First-principles data

compound; theory; first-electron thermal trap depth below the CBM [eV]; relaxation energy of the first added electron [eV]
fourfold-coordinated vacancy adjacent to one Y dopant in polar HfO₂ at Δμ(O) = −2 eV; VASP (HSE06 single points, Freysoldt); 2.32; 1.32